First-principles data

Pt in No. 225, freestanding 0.68 nm thick membrane with (111) surface orientation, made, at 300 K, for charge transport in the [1-21] direction in a slab of 3 atomic planes by PBEsol + non-self-consistent spin-orbit coupling (remark: not checked against measurements) -> width-normalized ballistic conductance 13.7 G₀/nm, area-normalized ballistic conductance 1.56 ×10¹⁵ S/m², (G_bal/A)/(G_bal/A)_bulk 0.882, conductivity normalised by its bulk value at the same constant τ 0.879
Ir in Fm-3m, free-standing 1.11 nm thick (111) film, 5 atomic layers, 300 K, current along [10-1] by DFT (r2SCAN) (remark: not checked against measurements; its moments are unsure) -> width-normalized ballistic conductance 26.0 G₀/nm, area-normalized ballistic conductance 1.81 ×10¹⁵ S/m², (G_bal/A)/(G_bal/A)_bulk 0.904, conductivity normalised by its bulk value at the same constant τ 0.756
Pd2Si in P-62m, free-standing 0.9 nm thick (0001) film, 5 atomic layers, both faces Pd/Si-terminated and cut 1.75 Å above the next Pd/Si layer, 300 K, current along [11-20] by RPBE on rescaled r2SCAN geometries (remark: not checked against measurements) -> width-normalized ballistic conductance 3.69 G₀/nm, area-normalized ballistic conductance 0.315 ×10¹⁵ S/m², (G_bal/A)/(G_bal/A)_bulk 0.879, conductivity normalised by its bulk value at the same constant τ 0.843
Mo in Im-3m, free-standing 0.67 nm thick (110) film, 3 atomic layers, with 7.1 Cl atoms/nm² adsorbed in an ordered layer on the top face, 300 K, current along [001] by DFT (r2SCAN) (remark: not checked against measurements; the adsorbed atoms are so close that they probably repel and overlap) -> conductance per unit width in the ballistic limit (Fermi energy shifted by -0.2 eV) 9.73 G₀/nm, conductance per unit width in the ballistic limit (Fermi energy shifted by -0.1 eV) 9.68 G₀/nm, conductance per unit width in the ballistic limit (Fermi energy shifted by +0.1 eV) 8.80 G₀/nm, conductance per unit width in the ballistic limit (Fermi energy shifted by +0.2 eV) 8.88 G₀/nm